Calculations on Si-site Re in Ba3SiO5 (I4/mcm) (substituted fraction x = 1/4) with B3PW91 yield a computed widest DOS gap near the Fermi level E_F of 2.185 eV, a computed energy gap between occupied and unoccupied states of 2.185 eV, a M_tot per cell of 1 Bohr magnetons and a max. atomic spin moment m_s of 0.708 Bohr magnetons.